With PBE, we obtain for the point defect V_Ni× (4-fold site) in trigonal Ni2P [P31m] (27-atom supercell, P-rich conditions) a formation energy of 0.13 eV. With SevenNet-0 (machine-learned potential), we obtain for a neutral H interstitial in rhombohedral Sb [R-3m] (32-atom cell, from the pure elements) a formation energy of 0.62 eV. With PBEsol, we obtain for a neutral Li interstitial in SrMgSe2 [R-3m] (under -1.5% of biaxial strain in the (0001) plane ({111} on the underlying cubic axes), 28-atom cell, from the pure elements) (remark: doubtful) a formation energy of 0.71 eV. With SevenNet-l3i5+D3(BJ) (machine-learned potential), we obtain for the point defect V_As× (site 6 of 6) in monoclinic Ga7AlAs8 [Pm] (pure-element reservoirs, 32-atom supercell) a formation energy of 2.72 eV.